Simulation summary

Formula, Space group, Case, Theory, Remark, Result
α-cristobalite SiO2(101) with 4.9 NH2 per nm², -, "band of the N-H stretch of weakly hydrogen-bonded NH2 bonded to Hf and Si (the lower in wavenumber of 2 such; one mode per cell) at the reacting site after the step N-H* + Hf(NEtMe)4 → N-Hf(NEtMe)3* + HNEtMe, 1.6 nm² cell", rev-vdW-DF2, not checked against measurements; one of several forms of this termination; the product may have lower forms, IR intensity per cell with the field normal to the surface 0.9 km/mol
theta-CuAl2, I4/mcm, substitutional yttrium impurity at the copper site, DFT-r2SCAN, not checked against measurements, "relaxation volume ΔV_rel 28.9 Å³; formation energy sensitivity to equibiaxial tensile strain in the (001) plane, ∂E_form/∂ε -123 meV/%; strain derivative of the defect formation energy for uniaxial stress along [100] (tensile strain positive), minimum over defect orientations -56 meV/%; highest slope of formation energy vs. tensile strain among defect orientations, uniaxial stress along [100] -21 meV/%"
wurtzite GaN, P63mc, "As on N's site next to As on N's site, net spin 0 μB at charge +2 and 1 μB at charge +1", DD-r2SCAN, such values missed their lab check, emission FWHM at 0 K for electron capture in charge state +2 0.43 eV
amorphous In-Ga-O with In:Ga = 1:2, -, "Ga atom (bonded to 4 O at 1.81 to 1.90 Å) (the higher in coupling of 2 such), quenched structure 6, no defects", DFT-r2SCAN, such values missed their lab check; a learned potential made the glass, nuclear quadrupole coupling constant C_Q of ⁷¹Ga -14.9 MHz; asymmetry parameter η of the electric field gradient tensor 0.28
amorphous In-Zn-O with In:Zn = 1:5, -, "Zn atom (bonded to 4 O; 3.81 Å from the defect) at an O vacancy holding two H (charge +2; as one H on metal and a hydroxyl; the missing O was bonded to 2 In and 2 Zn; nearest metals Zn at 1.8 Å, In at 2.4 Å, In at 2.4 Å, Zn at 2.8 Å and Zn at 3.6 Å)", LAK on r2SCAN geometries, such values missed their lab check; a learned potential made the glass, ⁶⁷Zn quadrupolar coupling constant C_Q 17.2 MHz
vitreous Ta2O5, -, "reaction Ta-O + HBr → Ta-Br + H-O of one molecule with one Ta-O bond, at a typical 1.9 Å bond making Ta–O–Ta angles of 125° and 140°, target Ta bonded to 6 O, leaving O to 3 Ta", r2SCAN on r2SCAN+rVV10 geometries, the same calculation in r2SCAN+rVV10 missed its lab check on reaction energies; a learned potential made the glass; other bonds change too; the search is unsure in glasses with a metal; the molecule splits at another bond first; the attacked bond doesn't fully break, "net reaction energy E_rxn (reference: molecule in vacuum and empty glass matrix, negative values favorable) 2.75 eV"
gaseous TeMe(SiH3), -, name: methyl(silyl)tellurium, binary-encounter-Bethe (BEB) theory on G0W0 levels//ωB97X-D3(BJ), not checked against measurements, "rate coefficient for ionization by electron impact (Maxwell–Boltzmann distribution, k_BT_e = 2 eV) 9.2e-16 m³/s; rate coefficient for ionization by electron impact (Maxwell–Boltzmann distribution, k_BT_e = 3 eV) 5.6e-15 m³/s; rate coefficient for ionization by electron impact (Maxwell–Boltzmann distribution, k_BT_e = 5 eV) 2.9e-14 m³/s; rate coefficient for ionization by electron impact (Maxwell–Boltzmann distribution, k_BT_e = 10 eV) 1.2e-13 m³/s"
amorphous indium gallium zinc oxide with an atomic ratio of In:Ga:Zn = 2:3:1, -, "In atom (neighbours O at 2.07, 2.19, 2.24, 2.29, 2.48 and 2.63 Å; H at 1.91 Å; nearest metal Ga at 3.20 Å; 1.91 Å from the defect) at an O vacancy holding one H (charge +1; as H on metal; the missing O was bonded to 3 In and 1 Ga; nearest metals In at 2.3 Å, In at 2.4 Å, Ga at 2.4 Å, In at 2.5 Å and Ga at 2.8 Å)", r2SCAN ΔSCF, "not checked against measurements; a learned potential made the glass; without the cell's charged background, about 0.2 eV higher per unit of positive charge", In 3d core-level shift (CLS) from the mean In binding energy in the pristine film 0.07 eV
a shorted capacitor of polar (Pca21) Hf0.5Zr0.5O2 (001) between NbN(001) electrodes, -, "8 cation planes thick, ordered alloy, rock-salt NbN strained to fit the film, abrupt single-domain model, polarization counted from cubic fluorite", PBEsol with a finer k-mesh on r2SCAN+rVV10 geometries, the same calculation in r2SCAN+rVV10 missed its lab check; the electrode is strained by up to 6.6%; includes any change in the interface's bonding, change in electron Schottky barrier height on polarization reversal (P away from minus toward the electrode) 1.10 eV
β-Si3N4(0001) with 6.0 NH2 and 6.0 NH per nm², -, "N atom (in Cl4H3N2Si2; bonded to 2 H and N; donating an H bond to N) of the adsorbed product of the step N-Si(SiCl3)Cl2* + N2H4 → N-Si(SiCl3)Cl(NHNH2)* + HCl (earlier: Si2Cl6 binds at N-H and loses Cl as HCl; SiCl3 = trichlorosilyl), coverage 0.67 per nm²", HSE06 ΔSCF on r2SCAN+rVV10 geometries, "its lab check passed, but had no case like this; the product may have lower forms", "N 1s BE (vs. E_vac of the adsorbate-free surface, one-point calibration to experiment) 404.32 eV; XPS chemical shift of N 1s from the substrate component 3.89 eV"
gas-phase dissociative electron attachment e⁻ + Mg(EtCp)F → MgF⁻ + EtCp, -, -, r2SCAN-D4//ωB97X-D3(BJ), not checked against measurements, thermochemical threshold E_th(0 K) 2.06 eV
gas-phase ion-pair formation e⁻ + MgCp2(NH3) → MgCp(NH3)⁺ + Cp⁻ + e⁻, -, -, PBE0-D3(BJ)//ωB97X-D3(BJ), not checked against measurements, thermochemical threshold E_th(0 K) 6.28 eV